Computed values

Q: What does r2SCAN meta-GGA give for RbNb3O8 [#11]?
A: The cell volume per atom is 16 A^3/atom.